1. In2PAs (space group Pca21), (100) surface, 7.3 Å film: GAM conduction band minimum below the vacuum level 3.9 eV
2. rhombohedral CoI3 (space group R-3, rhombohedral), nanosheet, 3 layers thick: r2SCAN+rVV10 conduction band minimum below the vacuum level 4.7 eV